r2SCAN predicts that LaCaNS in R3m has a density-of-states mass of conduction electrons of 1.7 m₀, a N$_{c}$ at room temperature of 5.7e+19 cm⁻³, an energy separation to the next conduction band of 2.10 eV, a m$_{h}$* of 3.0 m₀, a m$_{h}$* (DOS) of 15 m₀ and a hole effective density of states (Nv) at room temperature of 1.5e+21 cm⁻³.
r2SCAN predicts that AuNa$_{5}$P$_{2}$ in P6$_{3}$/mmc has a density-of-states mass of conduction electrons of 0.99 m₀, a N$_{c}$ at room temperature of 2.5e+19 cm⁻³, an energy separation to the next conduction band of 0.29 eV, a m$_{h}$* of 1.8 m₀, a m$_{h}$* (DOS) of 3.3 m₀ and a hole effective density of states (Nv) at room temperature of 1.5e+20 cm⁻³.